Q: What does LAK with a full core hole on r2SCAN geometries give for an O atom (of a hydroxyl; neighbours Ga at 1.89 Å (which has 4 O), Zn at 2.02 Å (4 O); H at 0.973 Å; 0.97 Å from the defect) at interstitial H (charge +1; as a hydroxyl; nearest metals Ga at 2.4 Å, Zn at 2.5 Å, Ga at 2.7 Å, Ga at 3.4 Å and Zn at 3.5 Å) in amorphous InGaZnO4 of low density (5.24 g/cm³) (1 eV broadening, energy scale calibrated to ZnO's measured peak) (remark: such values missed their lab check; a learned potential made the glass)?
A: The onset of the O K-edge absorption (where the cross-section reaches 0.25 Mb) is 533.40 eV, the centroid of the O K-edge absorption (over 528 to 548 eV) is 539.19 eV, the peak energy of the O K-edge absorption (1st of 3 peaks) is 536.3 eV, the peak energy of the O K-edge absorption (2nd of 3 peaks) is 538.2 eV and the peak energy of the O K-edge absorption (3rd of 3 peaks) is 545.6 eV.